DFT results

Within PBEsol, randomly distributed S_Cu substitutional defects in Cu in Fm-3m, #225 (5.8 defects per 100 lattice sites) is found to have a shortest S–S distance of 3.02 angstrom, a closest S···Cu contact of 2.27 angstrom and a shortest Cu–Cu distance of 2.44 angstrom.